Simulation summary

* LaPd2Si2 (lanthanum palladium silicide) [I4/mmm, no. 139], geometry optimized at the r²SCAN level: r2SCAN Sharvin conductance per unit area through the (001) plane 0.734 ×10¹⁵ S/m², Sharvin conductance per unit area through the (100) plane 0.525 ×10¹⁵ S/m², Sharvin conductance per unit area through the (110) plane 0.514 ×10¹⁵ S/m², Sharvin conductance per unit area through the (101) plane 0.585 ×10¹⁵ S/m², Sharvin conductance per unit area through the (111) plane 0.545 ×10¹⁵ S/m²
* Os2Al3 intermetallic [I4/mmm, no. 139]: HSE06 (remark: not checked against measurements) Sharvin conductance per unit area through the (001) plane 0.223 ×10¹⁵ S/m², Sharvin conductance per unit area through the (100) plane 0.483 ×10¹⁵ S/m², Sharvin conductance per unit area through the (110) plane 0.504 ×10¹⁵ S/m², Sharvin conductance per unit area through the (101) plane 0.475 ×10¹⁵ S/m², Sharvin conductance per unit area through the (111) plane 0.500 ×10¹⁵ S/m², average Sharvin conductance per unit area over all plane orientations 0.424 ×10¹⁵ S/m²
* δ-TaN [Fm-3m], r2SCAN structure: LAK (remark: the lattice has imaginary phonons at 295 K in one or more functionals) Sharvin conductance per unit area through the (001) plane 1.48 ×10¹⁵ S/m², Sharvin conductance per unit area through the (110) plane 1.64 ×10¹⁵ S/m², Sharvin conductance per unit area through the (111) plane 1.68 ×10¹⁵ S/m²
* half-Heusler MgAuSn [F-43m, no. 216], geometry optimized at the r²SCAN level: PBEsol Sharvin conductance per unit area through the (001) plane 0.614 ×10¹⁵ S/m², Sharvin conductance per unit area through the (110) plane 0.608 ×10¹⁵ S/m², Sharvin conductance per unit area through the (111) plane 0.631 ×10¹⁵ S/m²
* rock-salt TiC [Fm-3m]: r2SCAN + SOC (remark: not checked against measurements) Sharvin conductance per unit area through the (001) plane 0.302 ×10¹⁵ S/m², Sharvin conductance per unit area through the (110) plane 0.319 ×10¹⁵ S/m², Sharvin conductance per unit area through the (111) plane 0.332 ×10¹⁵ S/m², average Sharvin conductance per unit area over all plane orientations 0.321 ×10¹⁵ S/m²
* Heusler Cu2HfAl [Fm-3m]: TASK (remark: not checked against measurements) Sharvin conductance per unit area through the (001) plane 0.584 ×10¹⁵ S/m², Sharvin conductance per unit area through the (110) plane 0.625 ×10¹⁵ S/m², Sharvin conductance per unit area through the (111) plane 0.671 ×10¹⁵ S/m², average Sharvin conductance per unit area over all plane orientations 0.632 ×10¹⁵ S/m²
* LiAg2Ge (lithium silver germanide) [Fm-3m, no. 225]: r2SCAN (remark: not checked against measurements) Sharvin conductance per unit area through the (001) plane 0.640 ×10¹⁵ S/m², Sharvin conductance per unit area through the (110) plane 0.634 ×10¹⁵ S/m², Sharvin conductance per unit area through the (111) plane 0.641 ×10¹⁵ S/m², average Sharvin conductance per unit area over all plane orientations 0.637 ×10¹⁵ S/m²
* Sc3Ni4Ge4 (scandium nickel germanide) [Immm, no. 71], r2SCAN-relaxed structure, a < b < c: PBEsol Sharvin conductance per unit area through the (111) plane 0.382 ×10¹⁵ S/m²
* CaNi2P2 [I4/mmm], r2SCAN structure: HSE06 Sharvin conductance per unit area through the (001) plane 0.636 ×10¹⁵ S/m², Sharvin conductance per unit area through the (100) plane 0.580 ×10¹⁵ S/m², Sharvin conductance per unit area through the (110) plane 0.569 ×10¹⁵ S/m², Sharvin conductance per unit area through the (101) plane 0.591 ×10¹⁵ S/m², Sharvin conductance per unit area through the (111) plane 0.573 ×10¹⁵ S/m²
* Mg2Cu3Si [P63/mmc]: HSE06 (remark: not checked against measurements) Sharvin conductance per unit area through the (0001) plane 0.635 ×10¹⁵ S/m², Sharvin conductance per unit area through the (10-10) plane 0.386 ×10¹⁵ S/m², Sharvin conductance per unit area through the (11-20) plane 0.399 ×10¹⁵ S/m², Sharvin conductance per unit area through the (10-11) plane 0.475 ×10¹⁵ S/m², average Sharvin conductance per unit area over all plane orientations 0.499 ×10¹⁵ S/m²
* SrIrGe3 (strontium iridium germanide) [I4mm, no. 107], geometry optimized at the r²SCAN level: r2SCAN + SOC Sharvin conductance per unit area through the (001) plane 0.444 ×10¹⁵ S/m², Sharvin conductance per unit area through the (100) plane 0.320 ×10¹⁵ S/m², Sharvin conductance per unit area through the (110) plane 0.314 ×10¹⁵ S/m², Sharvin conductance per unit area through the (101) plane 0.360 ×10¹⁵ S/m², Sharvin conductance per unit area through the (111) plane 0.335 ×10¹⁵ S/m²
* FeSi-type PdGa, geometry optimized at the r²SCAN level: PBEsol Sharvin conductance per unit area through the (001) plane 0.462 ×10¹⁵ S/m², Sharvin conductance per unit area through the (110) plane 0.441 ×10¹⁵ S/m², Sharvin conductance per unit area through the (111) plane 0.462 ×10¹⁵ S/m²
* BaNi2Ge2 (barium nickel germanide) [I4/mmm, no. 139], geometry optimized at the r²SCAN level: LAK Sharvin conductance per unit area through the (001) plane 0.260 ×10¹⁵ S/m², Sharvin conductance per unit area through the (100) plane 0.642 ×10¹⁵ S/m², Sharvin conductance per unit area through the (110) plane 0.593 ×10¹⁵ S/m², Sharvin conductance per unit area through the (101) plane 0.638 ×10¹⁵ S/m², Sharvin conductance per unit area through the (111) plane 0.595 ×10¹⁵ S/m²
* Nb5GaSn2 intermetallic [I4/mcm, no. 140], geometry optimized at the r²SCAN level: HSE06 Sharvin conductance per unit area through the (001) plane 0.407 ×10¹⁵ S/m², Sharvin conductance per unit area through the (100) plane 0.270 ×10¹⁵ S/m², Sharvin conductance per unit area through the (110) plane 0.272 ×10¹⁵ S/m², Sharvin conductance per unit area through the (101) plane 0.398 ×10¹⁵ S/m², Sharvin conductance per unit area through the (111) plane 0.384 ×10¹⁵ S/m²
* MnP-type RhSb, DFT-r2SCAN optimised structure, b_0 < a_0 < c_0: r2SCAN Sharvin conductance per unit area through the (111) plane 0.375 ×10¹⁵ S/m²
* YZnSn2 [P4/nmm], r2SCAN structure: PBEsol Sharvin conductance per unit area through the (001) plane 0.372 ×10¹⁵ S/m², Sharvin conductance per unit area through the (100) plane 0.570 ×10¹⁵ S/m², Sharvin conductance per unit area through the (110) plane 0.522 ×10¹⁵ S/m², Sharvin conductance per unit area through the (101) plane 0.547 ×10¹⁵ S/m², Sharvin conductance per unit area through the (111) plane 0.513 ×10¹⁵ S/m²
* Pd5Ga3 intermetallic [Pbam, no. 55], r²SCAN geometry, c < a < b setting: PBEsol Sharvin conductance per unit area through the (111) plane 0.442 ×10¹⁵ S/m²
* SrTl [Pm-3m], r2SCAN structure: HSE06 Sharvin conductance per unit area through the (001) plane 0.462 ×10¹⁵ S/m², Sharvin conductance per unit area through the (110) plane 0.565 ×10¹⁵ S/m², Sharvin conductance per unit area through the (111) plane 0.618 ×10¹⁵ S/m²
* K4Au7Ge2 [R-3m], r2SCAN structure: r2SCAN Sharvin conductance per unit area through the (0001) plane 0.228 ×10¹⁵ S/m², Sharvin conductance per unit area through the (10-10) plane 0.154 ×10¹⁵ S/m², Sharvin conductance per unit area through the (11-20) plane 0.151 ×10¹⁵ S/m², Sharvin conductance per unit area through the (10-11) plane 0.158 ×10¹⁵ S/m²
* NaCu4Sb2 [R-3m], r2SCAN structure: LAK Sharvin conductance per unit area through the (0001) plane 0.0421 ×10¹⁵ S/m², Sharvin conductance per unit area through the (10-10) plane 0.460 ×10¹⁵ S/m², Sharvin conductance per unit area through the (11-20) plane 0.438 ×10¹⁵ S/m², Sharvin conductance per unit area through the (10-11) plane 0.456 ×10¹⁵ S/m²
* mitrofanovite Pt3Te4, geometry optimized at the r²SCAN level: PBEsol (remark: without dispersion, so weakly bound layers or chains may lie too far apart) Sharvin conductance per unit area through the (0001) plane 0.252 ×10¹⁵ S/m², Sharvin conductance per unit area through the (10-10) plane 0.418 ×10¹⁵ S/m², Sharvin conductance per unit area through the (11-20) plane 0.414 ×10¹⁵ S/m², Sharvin conductance per unit area through the (10-11) plane 0.419 ×10¹⁵ S/m²
* A15 Mo3Ga, geometry optimized at the r²SCAN level: r2SCAN Sharvin conductance per unit area through the (001) plane 0.608 ×10¹⁵ S/m², Sharvin conductance per unit area through the (110) plane 0.541 ×10¹⁵ S/m², Sharvin conductance per unit area through the (111) plane 0.544 ×10¹⁵ S/m²
* CaIr2B2 (calcium iridium boride) [Fddd, no. 70], r2SCAN-relaxed structure, a < b < c: PBEsol Sharvin conductance per unit area through the (001) plane 0.134 ×10¹⁵ S/m², Sharvin conductance per unit area through the (100) plane 0.162 ×10¹⁵ S/m², Sharvin conductance per unit area through the (010) plane 0.241 ×10¹⁵ S/m², Sharvin conductance per unit area through the (110) plane 0.190 ×10¹⁵ S/m², Sharvin conductance per unit area through the (101) plane 0.172 ×10¹⁵ S/m², Sharvin conductance per unit area through the (011) plane 0.210 ×10¹⁵ S/m²
* hexagonal barium titanium sulfide [P6_3/mmc, no. 194], geometry optimized at the r²SCAN level: LAK (remark: its Fermi surface is small, so slight doping could change this greatly; it has a gap, or nearly one, in some functional, so may be no metal) Sharvin conductance per unit area through the (0001) plane 0.00759 ×10¹⁵ S/m², Sharvin conductance per unit area through the (10-10) plane 0.00830 ×10¹⁵ S/m², Sharvin conductance per unit area through the (11-20) plane 0.00832 ×10¹⁵ S/m², Sharvin conductance per unit area through the (10-11) plane 0.00769 ×10¹⁵ S/m²
* TaNiB (tantalum nickel boride) [Cmcm, no. 63], r²SCAN geometry, c < a < b setting: r2SCAN Sharvin conductance per unit area through the (001) plane 0.500 ×10¹⁵ S/m², Sharvin conductance per unit area through the (100) plane 0.562 ×10¹⁵ S/m², Sharvin conductance per unit area through the (010) plane 0.237 ×10¹⁵ S/m², Sharvin conductance per unit area through the (110) plane 0.552 ×10¹⁵ S/m², Sharvin conductance per unit area through the (101) plane 0.534 ×10¹⁵ S/m², Sharvin conductance per unit area through the (011) plane 0.489 ×10¹⁵ S/m²
* Pt2Mo-type VNi2 [Immm], r2SCAN structure, axes a < b < c: LAK Sharvin conductance per unit area through the (001) plane 0.570 ×10¹⁵ S/m², Sharvin conductance per unit area through the (100) plane 1.50 ×10¹⁵ S/m², Sharvin conductance per unit area through the (010) plane 1.11 ×10¹⁵ S/m², Sharvin conductance per unit area through the (110) plane 1.35 ×10¹⁵ S/m², Sharvin conductance per unit area through the (101) plane 1.43 ×10¹⁵ S/m², Sharvin conductance per unit area through the (011) plane 1.02 ×10¹⁵ S/m²
* khatyrkite (copper dialuminide), geometry optimized at the r²SCAN level: PBEsol Sharvin conductance per unit area through the (001) plane 1.13 ×10¹⁵ S/m², Sharvin conductance per unit area through the (100) plane 0.962 ×10¹⁵ S/m², Sharvin conductance per unit area through the (110) plane 0.920 ×10¹⁵ S/m², Sharvin conductance per unit area through the (101) plane 1.01 ×10¹⁵ S/m², Sharvin conductance per unit area through the (111) plane 1.00 ×10¹⁵ S/m²
* C15 YNi2, geometry optimized at the r²SCAN level: HSE06 Sharvin conductance per unit area through the (001) plane 0.377 ×10¹⁵ S/m², Sharvin conductance per unit area through the (110) plane 0.397 ×10¹⁵ S/m², Sharvin conductance per unit area through the (111) plane 0.407 ×10¹⁵ S/m²
* LiRuGa2 intermetallic [Fm-3m, no. 225], geometry optimized at the r²SCAN level: PBEsol Sharvin conductance per unit area through the (001) plane 0.871 ×10¹⁵ S/m², Sharvin conductance per unit area through the (110) plane 0.864 ×10¹⁵ S/m², Sharvin conductance per unit area through the (111) plane 0.858 ×10¹⁵ S/m²
* Nb2B3 (niobium boride) [Cmcm, no. 63]: HSE06 (remark: not checked against measurements) Sharvin conductance per unit area through the (111) plane 0.723 ×10¹⁵ S/m², average Sharvin conductance per unit area over all plane orientations 0.685 ×10¹⁵ S/m²
* D022 TaPd3 [I4/mmm]: r2SCAN (remark: not checked against measurements) Sharvin conductance per unit area through the (001) plane 0.449 ×10¹⁵ S/m², Sharvin conductance per unit area through the (100) plane 0.504 ×10¹⁵ S/m², Sharvin conductance per unit area through the (110) plane 0.545 ×10¹⁵ S/m², Sharvin conductance per unit area through the (101) plane 0.491 ×10¹⁵ S/m², Sharvin conductance per unit area through the (111) plane 0.533 ×10¹⁵ S/m², average Sharvin conductance per unit area over all plane orientations 0.501 ×10¹⁵ S/m²
* CsHgBr3 (cesium mercury bromide) [Pm-3m, no. 221], geometry optimized at the r²SCAN level: r2SCAN (remark: without dispersion, so weakly bound layers or chains may lie too far apart) Sharvin conductance per unit area through the (001) plane 0.0491 ×10¹⁵ S/m², Sharvin conductance per unit area through the (110) plane 0.0556 ×10¹⁵ S/m², Sharvin conductance per unit area through the (111) plane 0.0564 ×10¹⁵ S/m²